Computed values

Within DFT-r2SCAN, a (100)-cut slab of SnTe₅ (≈11 Å thick, Te → Se substitution at the outermost Te sites) is found to have a N(E) within ~0.2 eV of EF of 0.606 states/eV per atom. An In_Al center in rhombohedral Ca₂PdAl₃ (#166) (1/12 substitution) was studied in DFT-PBEsol, where its energy of substitution equals 0.05 eV. A (001)-cut slab of Ti₅MoMn₆ (~12 Å slab cut parallel to {110} of the cubic parent structure, with Hf occupying the outermost Ti sites) was studied in SOGGA, where its magnetization M equals 0.41 Bohr magnetons per atom. tetragonal CsBr₂ (#139) was studied in sX-LDA, where its computed Eg (direct) equals 2.969 eV. BaPd2Al5 (Immm) was studied in DFT-r2SCAN, where its N(E) within ~0.4 eV of EF equals 0.320 states/eV per atom. A neutral V_Cr center in tetragonal CrPt (#123) (simulation box of 32 atoms) was studied in DFT-PBEsol (remark: not the ground state; doubtful), where its N(E) within ~0.4 eV of EF equals 0.799 states/eV per atom, its spin polarization near the Fermi level equals 4.77 %, its total magnetic moment per cell equals 3.385 μ_B and its maximum local spin moment equals 2.395 μ_B. orthorhombic Zn₄Se₃Te (#25) was studied in r2SCAN+D3(BJ), where its unit cell dimension a equals 4.112 Å, its b-axis lattice constant equals 8.208 Å and its cell parameter along the c axis equals 5.593 Å. The (010) surface of ZrPt6Zn5 (Cmmm) (18.0 Å film) was studied in DFT-HSE06, where its N(E) within ~0.2 eV of EF equals 0.308 states/eV per atom. the tetragonal AuCu₃Al₂(001) surface (#141) (slab thickness = 11.5 Å) was studied in BEEF-vdW (remark: doubtful: it includes the strain energy of another functional's geometry), where its surface energy σ equals 1.62 J/m². Within DFT-HSE06, rhombohedral Zn₂Al₃MnS₈ (#166) is found to have a magnetization M of 0.29 Bohr magnetons per atom. rhombohedral Ta₂PdC (#166) was studied in DFT-HSE06, where its N(E) within ~0.4 eV of EF equals 0.463 states/eV per atom. rhombohedral Ca₂RuCuO₆ (#146) was studied in DFT-PBEsol, where its mean atomic volume equals 11.2 Å³/atom. the tetragonal CdHg₄Se₂Te₃(100) surface (#119) (slab thickness = 4.5 Å) was studied in DFT-PBEsol, where its IP equals 5.16 eV. Within HSEsol, tetragonal Sc₄AlInSi₄ (#83) is found to have a computed Eg of 0.00 eV. the monoclinic InAl₂P₃(010) surface (#9) (slab thickness = 5.9 Å) was studied in DFT-r2SCAN, where its computed Eg equals 0.98 eV. Within DFT-PBEsol, the tetragonal ZrW₄Mo₅(101) surface (#123) (slab thickness = 12.4 Å) is found to have a surface energy σ of 3.53 J/m². Within DFT-r2SCAN, Sn substituting for Al in Ag4Zn2Al (Cmmm) (1 in 4) is found to have a unit cell dimension a of 6.972 Å, a b-axis lattice constant of 8.300 Å, a cell parameter along the c axis of 4.190 Å, a mean dopant–neighbour distance over the 12 closest atoms of 2.889 Å and a per-atom volume change ΔV/V0 of 2.136 %. A Bi_Te center (next to 1 Ti and 2 Zr) in monoclinic ZrTiTe₄ (#10) (1/16 substitution) was studied in MACE-MPA-0 (machine-learned potential) (remark: doubtful: it includes the strain energy of another functional's geometry), where its energy of substitution equals 1.25 eV. Within DFT-PBEsol, an O_N center (next to 2 Ti and 4 Zr) in monoclinic HfZr₄TiN₆ (#6) (1/12 substitution) is found to have a N(E) within ~0.4 eV of EF of 0.348 states/eV per atom. Within r2SCAN+SOC, the orthorhombic HfTaW₂Si₂(110) surface (#42) (slab thickness = 8.7 Å) (remark: doubtful: it includes the strain energy of another functional's geometry) is found to have a surface energy σ of 2.46 J/m². Within PBEsol+D3(BJ), the monoclinic SnGe₂(100) surface (#12) (film thickness: 6.3 Å, termination: H) is found to have a conduction band minimum below the vacuum level of 3.65 eV. orthorhombic MoAu₅ (#38) was studied in DFT-HSE06 (remark: doubtful), where its mean atomic volume equals 17.2 Å³/atom. A neutral N interstitial in LaPd6Cu6 (C2/m) (26-atom cell, from the pure elements) was studied in DFT-HSE06 (remark: doubtful: it includes the strain energy of another functional's geometry), where its ΔEf equals 1.92 eV. A neutral Ni_Ga center in tetragonal Ni₅GaBi (#123) (simulation box of 28 atoms) was studied in DFT-r2SCAN, where its average outward displacement of the defect's nearest neighbors equals -0.034 Å and its maximum change in position of a host atom equals 0.046 Å. Within DFT-r2SCAN, a neutral Sn vacancy (next to 3 Sc, 6 Sn and 3 Zr) in Sc3ZrSn2N2 (P3m1) (32-atom cell) is found to have a N(E) within ~0.4 eV of EF of 0.435 states/eV per atom. Within DFT-PBEsol, a C_Ge center (next to 4 Ge, 2 Mo, 1 Si and 3 W) in orthorhombic WMo₂Ge₄Si₂ (#42) (25% C substitution) is found to have a N(E) within ~0.4 eV of EF of 0.377 states/eV per atom. hexagonal Ag₂In (#187) was studied in r2SCAN+D3(BJ)-ATM+SOC (remark: doubtful), where its N(E) within ~0.4 eV of EF equals 0.245 states/eV per atom. A Sc_Zr center in monoclinic ZrMo₂O₈ (#12) (1/4 substitution) was studied in r2SCAN+rVV10, where its total magnetic moment per cell equals 1 μ_B and its maximum local spin moment equals 0.090 μ_B. Within WC, NiAs-type ScTe (#194) is found to have a N(E) within ~0.4 eV of EF of 0.825 states/eV per atom. Within HSE06+D3(BJ), monoclinic Nb₃Te₅Se (#8) is found to have a mean atomic volume of 23.6 Å³/atom. hexagonal Sr₃Cu₂AgZn₃ (#190) was studied in DFT-PBEsol, where its enthalpy of formation equals -0.09 eV per atom. Within DFT-HSE06, the tetragonal WCo₂Pt(100) surface (#119) (slab thickness = 7.3 Å) is found to have a computed Eg of 0.00 eV.